{"formula": "CoAl", "sg": "R3̄m", "case": "spin-unpolarized", "xc": "PBE", "electronic DOS in a window of about ±0.4 eV centered on the Fermi energy [states/eV per atom]": 1.084, "energy difference ΔE relative to the calculation started from ferromagnetic (FM) order [meV per Co atom]": 19.39}
{"formula": "Zr₇C₃N₄", "sg": "C2/m", "case": "under biaxial strain of +0.8% in the (001) plane", "xc": "PBEsol", "electronic DOS in a window of about ±0.4 eV centered on the Fermi energy [states/eV per atom]": 0.270}